First-principles data

Formula & Space group & Theory & Result \\
\hline
CuPtAgAl & F-43m & DFT-r2SCAN & lowest optical phonon at the zone centre (negative if imaginary) 117.1 cm⁻¹ \\
CaPtGaAl2 & I4mm & DFT-HSE06 & density of states within about 0.2 eV of the Fermi level 0.344 states/eV per atom \\